Calculated properties

| Compound | Case | Functional | Remark | Result |
|---|---|---|---|---|
| aqueous-phase oxidation of SiH3-GeH3 (a model cluster for SiGe) with H2SO5 at the Si-Ge bond | 3 further explicit waters, etchant at 1 mol/L, its parts already together, one-step oxidation | r2SCAN-D4/SMD//B3LYP-D4 | this method missed its lab check; another saddle is lower in this method; ωB97M-V's barriers for Ge and SiGe are far above those from measured etch rates | maximum Gibbs energy rise from the reactants or any minimum to a later transition state at 25 °C 90.5 kJ/mol; common logarithm of the transition-state theory (TST) rate per bond per second with 1 molar pre-associated etchant at 25 °C -3.1 |
| the gas-phase ligand exchange RuOF4 + Al(CH3)2Cl → RuOClF3 + Al(CH3)2F | - | ωB97X-D3(BJ) | - | entropy of the singlet transition state for step 2 of 2 relative to the separated reactants at 298 K and 1 bar -186.4 J/(mol K); ΔZPVE (TS minus isolated reactants, singlet PES, step 2 of 2) 4.1 kJ/mol |
| TiO2(101) (anatase, clean surface) | reacted SiH2I2 (split into H2ISi (on O and Ti) and I (on Ti)), coverage 0.86 per nm² | r2SCAN on r2SCAN+rVV10 geometries | other products may be lower | ΔVL on adsorption with respect to the adsorbate-free substrate 0.18 eV |
| hydrogen-terminated 4H-SiC(000-1) surface | reaction Cl(g) + H* → HCl(g) (abstraction by a radical) at a surface C atom, 0.98 nm² cell | HSE06-D3(BJ)//r2SCAN+rVV10 | not checked against measurements | E_rxn (non-interacting reactants to non-interacting products) -0.10 eV |
| bare NiSi(010), in the setting Pnma, whose b is the shortest axis | N atom (bonded to 2 C and Sn, and to Ni of the surface; one of 2 alike) of intact adsorbed Sn(NMe2)4, coverage 0.44 per nm² | r2SCAN+rVV10 | the thin slab distorts; the surface is metastable, as it has a lower form; at best metastable, as a reacted form is lower | shortest N-C bond distance 1.46 Å; longest N–C bond length 1.47 Å; d(N–Sn) 2.35 Å; N(adsorbate)-Ni(surface) bond distance 2.01 Å; vertical distance above the highest heavy atom of the adsorbate-free surface 2.2 Å |
| unmodified rhodium (111) | ordered monolayer of the carboxylic acid C12H24O2 (R-COOH → RCOO* + ½ H2, R = undecyl) | rev-vdW-DF2 | this kind of calculation missed its lab check | SAM packing density with the lowest energy per adsorbate (4.02 vs 4.6 vs 5.36) 4.02 molecules/nm² |
| Pd_6 on bare Si(100)-p(2×2) featuring buckled surface dimers, no passivation | lowest form found, unreacted with the surface | r2SCAN+rVV10 | this method missed its lab check; an atom lies within the surface; includes the cost of raising sunken adatoms to the surface; the intact adatom is only metastable; a larger cell may hold a lower, longer shape; rests on an intact structure that is metastable against reacting with the surface; the flat form isn't level | cluster binding energy per atom vs. separated adatoms on the surface (positive = bound) 0.20 eV; energy to remove one atom from the cluster as an isolated adatom 0.21 eV |
| clean C54 TiSi2(001) surface | surface Ti atom (bonded to 7 Si, and to O of the adsorbate; level with the adsorbate-free surface's top heavy atom) beside intact adsorbed HCHO, coverage 0.64 per nm² | RPBE ΔSCF on r2SCAN+rVV10 geometries | its lab check passed, but had no case like this; the thin slab distorts; the surface is metastable, as it has a lower form; its calibration, in a metal, may not carry over | binding energy of the Ti 2p3/2 photoemission line (zero at the Fermi level, calibrated using one measured line) 453.93 eV |